DFT results

We ran r²SCAN on the (110) surface of NiRhBO5 (Cc) (ending in O over B, O and NiO, from the bulk band edges) and found that its E_vac − E_VBM is 7.03 eV. When the (103) facet of LaRu₂As₂ (lanthanum ruthenium arsenide) (#139) (Ru-terminated, with As beneath) is calculated with r²SCAN, the surface energy σ is 1.09 J/m2. We ran HSE on a complex of nitrogen incorporated on the oxygen sublattice and a hydrogen interstitial in alpha-aluminum(III) oxide (#167) and found that its (2+/1+) double donor level above the valence band is 0.81 eV, its (2+/1+) double donor level below the conduction band is 7.30 eV, its (1+/0) donor level above the valence band is 0.98 eV, its (1+/0) donor level below the conduction band is 7.13 eV, its (0/2-) transition level above the valence band is 6.87 eV and its (0/2-) transition level below the conduction band is 1.23 eV. We ran HSE on hafnium diffusing interstitially in zirconium(IV) oxide (#14) (monoclinic, 2+ charge state) and found that its migration energy barrier along the [1 0 0] direction is 2.46 eV. When the (001) facet of BeSnSb₂ (beryllium tin antimonide) (#122) (terminated by half a plane of Sb, with BeSn beneath) is calculated with r2SCAN+rVV10, the surface energy σ is 0.87 J/m2. We ran HSE on G-lanthanum pyrosilicate(001) (terminated by 2 O, with La and SiO beneath, from the bulk band edges) and found that its E_vac − E_VBM is 7.87 eV. We ran r2SCAN+rVV10 on Cu₂Mg₃Cl₈ (copper magnesium chloride) (#12) and found that its ΔH_f is -1.72 eV atom⁻¹. When lanthanum incorporated on the barium sublattice in Ba₆SrZr(BO₃)₆ (#148) is calculated with DD-RSH-CAM, the (1+/0) donor level above the valence band is 6.35 eV and the (1+/0) donor level below the conduction band is 1.61 eV.